Simulation summary

We ran DD-RSH-CAM on the point defect Gd(Y) in rhombohedral yttrium oxyfluoride in R-3m, No. 166 and found that its closest gadolinium–oxygen distance, charge state 0 is 2.31 Å and its off-center displacement of Gd (charge state 0) is 0.02 Å.